Computed values

compound, symmetry, functional, energy relative to the composition-weighted average of Cs2GaH4F and Cs2GaH4Cl in their P4/mmm forms [meV/atom]
Cs4Ga2H8ClF, I4/mmm, PBEsol+D3, -6.854